Computed values

formula  system  functional  remark  result
atomic silicon overlayer on the ruthenium (10-15) surface  surface cell area 1.35 nm²  r2SCAN+rVV10//rev-vdW-DF2  the surface itself rearranges; at best metastable in rev-vdW-DF2  adlayer formation energy per adsorbate at 17.7/nm², with gaseous SiH4 and H2 as reference states -1.04 eV
SiH(ads) on Co(0001)  surface cell area 0.85 nm²  rev-vdW-DF2  not checked against measurements  adlayer formation energy per adsorbate at 1.2/nm², with gaseous SiH4 and H2 as reference states -0.99 eV; adlayer formation energy per adsorbate at 9.4/nm², with gaseous SiH4 and H2 as reference states -1.29 eV; adlayer formation energy per adsorbate at 11.8/nm², with gaseous SiH4 and H2 as reference states -1.09 eV; adlayer formation energy per adsorbate at 14.1/nm², with gaseous SiH4 and H2 as reference states -0.96 eV; adlayer formation energy per adsorbate at 15.3/nm², with gaseous SiH4 and H2 as reference states -0.85 eV; adlayer formation energy per adsorbate at 18.8/nm², with gaseous SiH4 and H2 as reference states -0.23 eV
Cp/Pt(111)  surface cell area 1.69 nm²  optB88-vdW//rev-vdW-DF2  not checked against measurements  adlayer formation energy per adsorbate at 0.6/nm², with gaseous CH4 and H2 as reference states 3.98 eV; adlayer formation energy per adsorbate at 1.2/nm², with gaseous CH4 and H2 as reference states 4.09 eV; adlayer formation energy per adsorbate at 1.8/nm², with gaseous CH4 and H2 as reference states 4.21 eV; adlayer formation energy per adsorbate at 2.4/nm², with gaseous CH4 and H2 as reference states 4.33 eV; adlayer formation energy per adsorbate at 3.0/nm², with gaseous CH4 and H2 as reference states 4.68 eV; adlayer formation energy per adsorbate at 4.1/nm², with gaseous CH4 and H2 as reference states 5.15 eV
Si/Ti-terminated (131) surface of C54-type TiSi2 with an adsorbed CH layer (lattice constants a < b < c)  surface cell area 1.11 nm²  RPBE//rev-vdW-DF2  not checked against measurements; the surface itself rearranges  adlayer formation energy per adsorbate at 10.9/nm², with gaseous CH4 and H2 as reference states 1.71 eV
atomic N adsorbed on Al-terminated γ-TiAl(110)  surface cell area 1.37 nm²  rev-vdW-DF2  not checked against measurements  mean formation energy per adsorbate at 0.7 per nm², against N2(g) -2.10 eV; mean formation energy per adsorbate at 2.2 per nm², against N2(g) -2.11 eV
an adlayer of CHC on W(110)  1.14 nm² cell  optB88-vdW//rev-vdW-DF2  -  adlayer formation energy per adsorbate at 6.1/nm², with gaseous CH4 and H2 as reference states 1.13 eV; adlayer formation energy per adsorbate at 7.0/nm², with gaseous CH4 and H2 as reference states 1.22 eV
OH adlayer on Si-terminated RhSi(011), MnP structure type, axes chosen so that b < a < c  surface cell area 1.58 nm²  r2SCAN+rVV10//rev-vdW-DF2  not checked against measurements; the surface itself rearranges  adlayer formation energy per adsorbate at 11.4/nm², with gaseous H2O and H2 as reference states -0.78 eV
adlayer of CoCp on Co/Si-terminated CoSi2(110)  surface cell area 1.21 nm²  optB88-vdW//rev-vdW-DF2  not checked against measurements  mean formation energy per adsorbate at 0.8 per nm², against Co(s), CH4(g) and H2(g) 4.36 eV; mean formation energy per adsorbate at 1.6 per nm², against Co(s), CH4(g) and H2(g) 4.21 eV; mean formation energy per adsorbate at 2.5 per nm², against Co(s), CH4(g) and H2(g) 4.48 eV; mean formation energy per adsorbate at 3.3 per nm², against Co(s), CH4(g) and H2(g) 4.68 eV
an adlayer of atomic Si on Mo(321)  1.11 nm² cell  RPBE//rev-vdW-DF2  -  adlayer formation energy per adsorbate at 0.9/nm², with gaseous SiH4 and H2 as reference states -1.51 eV; adlayer formation energy per adsorbate at 2.7/nm², with gaseous SiH4 and H2 as reference states -1.50 eV; adlayer formation energy per adsorbate at 5.4/nm², with gaseous SiH4 and H2 as reference states -1.47 eV; adlayer formation energy per adsorbate at 6.3/nm², with gaseous SiH4 and H2 as reference states -1.32 eV; adlayer formation energy per adsorbate at 8.1/nm², with gaseous SiH4 and H2 as reference states -1.15 eV; adlayer formation energy per adsorbate at 10.8/nm², with gaseous SiH4 and H2 as reference states -0.98 eV
(CH3)3CN adsorbate layer on the N termination of ε-TaN(10-11)  surface cell area 1.12 nm²  RPBE//rev-vdW-DF2  not checked against measurements  adlayer formation energy per adsorbate at 0.9 nm⁻², from CH4(g), NH3(g) and H2(g) 2.44 eV; adlayer formation energy per adsorbate at 1.8 nm⁻², from CH4(g), NH3(g) and H2(g) 2.46 eV; adlayer formation energy per adsorbate at 2.7 nm⁻², from CH4(g), NH3(g) and H2(g) 2.74 eV; adlayer formation energy per adsorbate at 3.6 nm⁻², from CH4(g), NH3(g) and H2(g) 2.91 eV
adlayer of RhCp on Rh(111)  surface cell area 1.01 nm²  optB88-vdW//rev-vdW-DF2  not checked against measurements  mean formation energy per adsorbate at 1.0 per nm², against Rh(s), CH4(g) and H2(g) 5.03 eV; mean formation energy per adsorbate at 2.0 per nm², against Rh(s), CH4(g) and H2(g) 5.05 eV; mean formation energy per adsorbate at 3.0 per nm², against Rh(s), CH4(g) and H2(g) 5.01 eV; mean formation energy per adsorbate at 4.0 per nm², against Rh(s), CH4(g) and H2(g) 5.11 eV
surface-bound SiH3 on the Si-terminated (112) plane of tetragonal-phase MoSi2  surface cell area 1.24 nm²  rev-vdW-DF2  not checked against measurements; the surface itself rearranges  adlayer formation energy per adsorbate at 8.1/nm², with gaseous SiH4 and H2 as reference states -0.33 eV
RuSi(110) surface in the CsCl structure, terminated by Ru and Si together, with adsorbed F atoms  surface cell area 0.97 nm²  RPBE//rev-vdW-DF2  not checked against measurements; the surface itself rearranges; at best metastable in rev-vdW-DF2  mean formation energy per adsorbate at 10.3 per nm², against F2(g) -3.04 eV
O overlayer of adatoms on Si-terminated NbSi2(10-12)  surface cell area 1.53 nm²  RPBE//rev-vdW-DF2  not checked against measurements; the surface itself rearranges; may be far too high, as forms that rebuild the surface were set aside  mean formation energy per adsorbate at 18.2 per nm², against O2(g) -3.11 eV; mean formation energy per adsorbate at 20.9 per nm², against O2(g) -3.03 eV
(100) facet of HfN, Hf/N-terminated, with adsorbed CH3O  surface cell area 1.03 nm²  r2SCAN+rVV10//rev-vdW-DF2  not checked against measurements; the program warned about an electronic state  adlayer formation energy per adsorbate at 1.0 nm⁻², from CH4(g), H2O(g) and H2(g) -0.89 eV; adlayer formation energy per adsorbate at 7.8 nm⁻², from CH4(g), H2O(g) and H2(g) -1.03 eV; adlayer formation energy per adsorbate at 8.8 nm⁻², from CH4(g), H2O(g) and H2(g) -1.00 eV; adlayer formation energy per adsorbate at 9.7 nm⁻², from CH4(g), H2O(g) and H2(g) -0.89 eV
an adlayer of atomic F on Ni(111)  0.85 nm² cell  optB88-vdW//rev-vdW-DF2  not checked against measurements  mean formation energy per adsorbate at 1.2 per nm², against F2(g) -2.99 eV; mean formation energy per adsorbate at 4.7 per nm², against F2(g) -2.98 eV; mean formation energy per adsorbate at 7.1 per nm², against F2(g) -2.91 eV; mean formation energy per adsorbate at 9.4 per nm², against F2(g) -2.83 eV; mean formation energy per adsorbate at 11.8 per nm², against F2(g) -2.72 eV; mean formation energy per adsorbate at 14.2 per nm², against F2(g) -2.60 eV
(110) facet of IrAl, Al/Ir-terminated, with adsorbed NH  surface cell area 1.02 nm²  r2SCAN+rVV10//rev-vdW-DF2  not checked against measurements  adlayer formation energy per adsorbate at 1.0/nm², with gaseous NH3 and H2 as reference states -0.13 eV; adlayer formation energy per adsorbate at 3.9/nm², with gaseous NH3 and H2 as reference states -0.15 eV; adlayer formation energy per adsorbate at 5.9/nm², with gaseous NH3 and H2 as reference states -0.19 eV; adlayer formation energy per adsorbate at 7.8/nm², with gaseous NH3 and H2 as reference states -0.16 eV
CH3C adlayer on the Si-terminated Mo5Si3(110) surface  surface cell area 1.01 nm²  RPBE//rev-vdW-DF2  not checked against measurements  adlayer formation energy per adsorbate at 9.9/nm², with gaseous CH4 and H2 as reference states 3.04 eV
atomic Si adsorbed on Si/Ti-terminated Ti5Si3(0001)  surface cell area 1.44 nm²  RPBE//rev-vdW-DF2  not checked against measurements; its magnetic state may differ from rev-vdW-DF2's; the program warned about an electronic state  adlayer formation energy per adsorbate at 0.7/nm², with gaseous SiH4 and H2 as reference states -0.11 eV; adlayer formation energy per adsorbate at 2.1/nm², with gaseous SiH4 and H2 as reference states -0.07 eV; adlayer formation energy per adsorbate at 4.2/nm², with gaseous SiH4 and H2 as reference states -0.10 eV; adlayer formation energy per adsorbate at 6.3/nm², with gaseous SiH4 and H2 as reference states -0.10 eV; adlayer formation energy per adsorbate at 16.7/nm², with gaseous SiH4 and H2 as reference states -0.09 eV
layer of Cl* adatoms on Si-terminated TiSi(210) (axis convention b < c < a)  surface cell area 0.97 nm²  r2SCAN+rVV10//rev-vdW-DF2  not checked against measurements  mean formation energy per adsorbate at 1.0 per nm², against Cl2(g) -2.45 eV; mean formation energy per adsorbate at 2.1 per nm², against Cl2(g) -2.44 eV; mean formation energy per adsorbate at 3.1 per nm², against Cl2(g) -2.40 eV; mean formation energy per adsorbate at 4.1 per nm², against Cl2(g) -2.38 eV; mean formation energy per adsorbate at 6.2 per nm², against Cl2(g) -2.25 eV; mean formation energy per adsorbate at 7.2 per nm², against Cl2(g) -2.19 eV
acac overlayer on the mixed Al/Sc termination of Al3Sc(111)  2.03 nm² cell, acac: acetylacetonate  r2SCAN+rVV10//rev-vdW-DF2  not checked against measurements  adlayer formation energy per adsorbate at 0.5 nm⁻², from CH4(g), H2O(g) and H2(g) 3.48 eV; adlayer formation energy per adsorbate at 1.0 nm⁻², from CH4(g), H2O(g) and H2(g) 3.51 eV; adlayer formation energy per adsorbate at 1.5 nm⁻², from CH4(g), H2O(g) and H2(g) 3.56 eV; adlayer formation energy per adsorbate at 2.0 nm⁻², from CH4(g), H2O(g) and H2(g) 3.59 eV; adlayer formation energy per adsorbate at 2.5 nm⁻², from CH4(g), H2O(g) and H2(g) 3.70 eV; adlayer formation energy per adsorbate at 3.0 nm⁻², from CH4(g), H2O(g) and H2(g) 3.85 eV
F overlayer of adatoms on Si-terminated TaSi2(10-12)  surface cell area 1.53 nm²  rev-vdW-DF2  not checked against measurements  mean formation energy per adsorbate at 0.7 per nm², against F2(g) -3.91 eV; mean formation energy per adsorbate at 2.0 per nm², against F2(g) -3.90 eV; mean formation energy per adsorbate at 5.9 per nm², against F2(g) -3.92 eV
an adlayer of Cp on Al/Co-terminated CoAl(110)  0.91 nm² cell  RPBE//rev-vdW-DF2  not checked against measurements; at best metastable in rev-vdW-DF2; a forced packing, past saturation  adlayer formation energy per adsorbate at 5.5/nm², with gaseous CH4 and H2 as reference states 7.93 eV
I overlayer of adatoms on Si-terminated NiSi2(111)  surface cell area 1.15 nm²  optB88-vdW//rev-vdW-DF2  not checked against measurements  mean formation energy per adsorbate at 0.9 per nm², against I2(g) -1.43 eV; mean formation energy per adsorbate at 1.7 per nm², against I2(g) -1.45 eV; mean formation energy per adsorbate at 2.6 per nm², against I2(g) -1.44 eV; mean formation energy per adsorbate at 3.5 per nm², against I2(g) -1.38 eV; mean formation energy per adsorbate at 4.3 per nm², against I2(g) -1.33 eV; mean formation energy per adsorbate at 5.2 per nm², against I2(g) -1.28 eV
PtSi(011) (Si termination, axes b < a < c) with an OH adlayer  surface cell area 1.58 nm²  r2SCAN+rVV10//rev-vdW-DF2  not checked against measurements; the surface itself rearranges; lies above a mixture of thinner and denser layers in rev-vdW-DF2  adlayer formation energy per adsorbate at 7.6/nm², with gaseous H2O and H2 as reference states -1.32 eV; adlayer formation energy per adsorbate at 10.1/nm², with gaseous H2O and H2 as reference states -1.11 eV
an adlayer of atomic H on Si-terminated tetragonal WSi2(112)  1.24 nm² cell  r2SCAN+rVV10//rev-vdW-DF2  not checked against measurements; lies above a mixture of thinner and denser layers in rev-vdW-DF2  mean formation energy per adsorbate at 14.5 per nm², against H2(g) -0.26 eV
layer of surface-bound CH2CHCH2 on (010)-oriented NiSi with nickel–silicon termination (unit cell with b < a < c)  surface cell area 1.16 nm²  RPBE//rev-vdW-DF2  not checked against measurements  adlayer formation energy per adsorbate at 0.9/nm², with gaseous CH4 and H2 as reference states 2.73 eV; adlayer formation energy per adsorbate at 2.6/nm², with gaseous CH4 and H2 as reference states 2.88 eV; adlayer formation energy per adsorbate at 3.5/nm², with gaseous CH4 and H2 as reference states 3.19 eV; adlayer formation energy per adsorbate at 4.3/nm², with gaseous CH4 and H2 as reference states 3.32 eV; adlayer formation energy per adsorbate at 5.2/nm², with gaseous CH4 and H2 as reference states 3.59 eV; adlayer formation energy per adsorbate at 6.9/nm², with gaseous CH4 and H2 as reference states 4.13 eV
(110) facet of RhAl, Al/Rh-terminated, with adsorbed CHC  surface cell area 1.01 nm²  optB88-vdW//rev-vdW-DF2  not checked against measurements  adlayer formation energy per adsorbate at 8.9/nm², with gaseous CH4 and H2 as reference states 3.93 eV; adlayer formation energy per adsorbate at 11.9/nm², with gaseous CH4 and H2 as reference states 4.34 eV
adlayer of CoCp on Co/Si-terminated CoSi(100)  surface cell area 1.56 nm²  RPBE//rev-vdW-DF2  not checked against measurements; the program warned about an electronic state  mean formation energy per adsorbate at 1.3 per nm², against Co(s), CH4(g) and H2(g) 5.77 eV; mean formation energy per adsorbate at 4.5 per nm², against Co(s), CH4(g) and H2(g) 7.12 eV
an adlayer of SiH3 on Si-terminated IrSi(011) (axes b < a < c)  1.57 nm² cell  RPBE//rev-vdW-DF2  not checked against measurements; at best metastable in rev-vdW-DF2; lies above a mixture of thinner and denser layers in rev-vdW-DF2  adlayer formation energy per adsorbate at 8.3/nm², with gaseous SiH4 and H2 as reference states -0.12 eV
CH3O(ads) on Ir(211)  surface cell area 1.09 nm²  RPBE//rev-vdW-DF2  the surface itself rearranges  adlayer formation energy per adsorbate at 12.8 nm⁻², from CH4(g), H2O(g) and H2(g) 2.69 eV
N/δ-Ni2Si(100), Ni-terminated, axes b < a < c  surface cell area 1.05 nm²  r2SCAN+rVV10//rev-vdW-DF2  not checked against measurements; the surface itself rearranges  mean formation energy per adsorbate at 5.7 per nm², against N2(g) 0.23 eV